Simulation summary

1. Ni in Fm-3m, #225, freestanding 1.73-nm-thick (100)-oriented thin film, number of atomic layers N = 10: r2SCAN on rescaled PBEsol geometries (remark: not checked against measurements) excess energy over the bulk crystal (0 K) 0.191 eV/atom, excess energy per nominal surface area (0 K) 2.53 J/m²
2. Al₃Hf in I4/mmm, #139, freestanding 0.81-nm-thick (101)-oriented thin film, tI8 D0₂₂ lattice, 9-layer slab cut 0.90 Å above the next Al layer, Al termination top and bottom: PBEsol on rescaled r2SCAN geometries (remark: not checked against measurements; partly reconstructed from the ideal cut) excess energy over the bulk crystal (0 K, surplus atoms referred to Al metal) 0.424 eV/atom, excess energy per nominal surface area (0 K, surplus atoms referred to Al metal) 1.61 J/m²